| formula | symmetry | system | theory | remark | result |
|---|---|---|---|---|---|
| LiBeN2H5F4 | Pna21 | - | r²SCAN | - | frequency of the most intense IR-active phonon 3247 1/cm; intensity of the strongest IR band 555 km/mol; total intensity of the IR-active modes 5988 km/mol; largest ω_LO among the polar modes 3510 1/cm |
| Sr2FeRhO6 | R-3 | - | r2SCAN+U | - | root-mean-square displacement of Sr along one axis at 0 K 0.041 Å; root-mean-square displacement of Fe along one axis at 0 K 0.038 Å; root-mean-square displacement of Rh along one axis at 0 K 0.029 Å; root-mean-square displacement of O along one axis at 0 K 0.061 Å |
| LaPtGa6 | P4/mmm | - | PBEsol+SOC | - | root-mean-square Fermi velocity 0.66 ×10⁶ m/s; logarithmic average phonon frequency ω_log 11 meV; α²F(ω)/ω-weighted RMS phonon energy 15 meV; electron-phonon coupling constant λ times mean square phonon energy 100 meV²; phonon energy at 50% of the integrated e-ph coupling strength λ 11 meV; high-energy cut-off of the phonon spectrum 34 meV |
| PtSe4 | P2_1/c | - | r2SCAN+SOC | The undoped crystal's own electrons and holes change the coefficient by 10 μV/K or more up to 10²¹ per cm³ at 300 K, up to 10²¹ at 600 K and up to 10²¹ at 900 K, and the second set's often at heavier doping and lower temperature too. Those values, of which some even have their sign reversed, hang on the overlap, and on giving electrons and holes the same relaxation time. r2SCAN can close a real gap. HSE06 gives these bands no gap | thermoelectric power of the undoped crystal at 300 K with density-of-states scattering 16 μV/K; thermoelectric power of the undoped crystal at 600 K with density-of-states scattering 23 μV/K; thermoelectric power of the undoped crystal at 900 K with density-of-states scattering 24 μV/K |
| ordered Mg0.25Hg0.75Te | I-42m | - | r2SCAN+SOC | The undoped crystal's own electrons and holes change the coefficient by 10 μV/K or more up to 10¹⁸ per cm³ at 300 K, up to 10¹⁹ at 600 K and up to 10¹⁹ at 900 K, and the second set's often at heavier doping and lower temperature too. Those values, of which some even have their sign reversed, hang on the gap, and on giving electrons and holes the same relaxation time. r2SCAN usually makes a gap too narrow. HSE06 gives these bands a gap of 0.54 eV | intrinsic a-axis conductivity normalised by the relaxation time τ at 300 K 0.026 ×10¹⁸ per Ω m s; intrinsic a-axis conductivity normalised by the relaxation time τ at 600 K 0.36 ×10¹⁸ per Ω m s; intrinsic a-axis conductivity normalised by the relaxation time τ at 900 K 1.0 ×10¹⁸ per Ω m s; relaxation-time-normalized electrical conductivity of the undoped crystal parallel to the c axis at 300 K 0.025 ×10¹⁸ per Ω m s; relaxation-time-normalized electrical conductivity of the undoped crystal parallel to the c axis at 600 K 0.34 ×10¹⁸ per Ω m s; relaxation-time-normalized electrical conductivity of the undoped crystal parallel to the c axis at 900 K 0.99 ×10¹⁸ per Ω m s |
| CaAl2SiO6 | C2 | - | r²SCAN | - | C44 106 GPa; C55 74.6 GPa; C66 91.4 GPa; C15 25.6 GPa; C25 21.1 GPa; C35 6.8 GPa |
| DyRu2Si2 | I4/mmm | - | r²SCAN | - | superconducting transition temperature for μ* = 0.10 without 4f moments 0.00 K; superconducting transition temperature for μ* = 0.16 without 4f moments 0.00 K |
| Sr3In2P4 | Pnnm | at 600 K | r2SCAN+rVV10 | - | cubic force at classical thermal amplitudes (% of harmonic) 27; four-phonon share of heat-carrying phonon scattering in per cent 17; coherences' conductivity κ_C as a percentage of total lattice thermal conductivity 12 |
| cadmium phosphorus triselenide (Cd2P2Se6) | R-3 | - | r2SCAN+rVV10 | - | frequency of the highest phonon mode 464 1/cm; DOS-weighted average phonon frequency ω_av 175 1/cm; Debye temperature from the first moment of the phonon density of states 336 K; widest phononic band gap 117 1/cm; zero-point energy (ZPE) 32.5 meV/atom; specific heat capacity at constant volume c_V (T = 298 K) 0.302 J/g·K |
| Ba2Ta6O15(SeO3)2 | C2/m | - | r²SCAN | - | specific heat capacity at constant volume c_V (T = 298 K) 0.320 J/g·K |
| SrZn11 | I4_1/amd | - | r²SCAN | - | plasma frequency 4.2 eV; root-mean-square Fermi velocity 0.81 ×10⁶ m/s; logarithmic average phonon frequency ω_log 14 meV; α²F(ω)/ω-weighted RMS phonon energy 16 meV; electron-phonon coupling constant λ times mean square phonon energy 64 meV²; phonon energy at 50% of the integrated e-ph coupling strength λ 14 meV |
| La2Ti2O7 | Cmc21 | - | r²SCAN | - | dω/dP of the highest-frequency phonon 0.4 cm-1/GPa; Grüneisen parameter of the highest-frequency mode 0.07; incompressibility 133 GPa |
| rhombohedral bismuth | R-3m | - | r2SCAN+rVV10 | - | mean onsite force constant of the bismuth atoms 76 N/m |
| PrNi2B2C | I4/mmm | - | r²SCAN | - | root mean square atomic displacement (Pr, ∥ c, 298 K) 0.078 Å; rms displacement of Pr perpendicular to c at 298 K 0.060 Å; root mean square atomic displacement (Ni, ∥ c, 298 K) 0.069 Å; rms displacement of Ni perpendicular to c at 298 K 0.071 Å; root mean square atomic displacement (B, ∥ c, 298 K) 0.081 Å; rms displacement of B perpendicular to c at 298 K 0.079 Å |
| Ti2V4O9 | P-3c1 | at 300 K | r2SCAN+U | - | intragranular κ_lat along the a axis (grain size 100 nm) 8.8 W/m-K; b-axis lattice thermal conductivity of a single 100 nm grain 8.8 W/m-K; c-axis lattice thermal conductivity of a single 100 nm grain 7.8 W/m-K |
| ZnInGaTe2Se2 | C2 | p-type carriers | r2SCAN+SOC | - | thermopower S with 1e+18 carriers/cm³ at 900 K 616 μV/K; thermopower S with 1e+19 carriers/cm³ at 900 K 421 μV/K; thermopower S with 1e+20 carriers/cm³ at 900 K 243 μV/K; thermopower S with 1e+21 carriers/cm³ at 900 K 120 μV/K |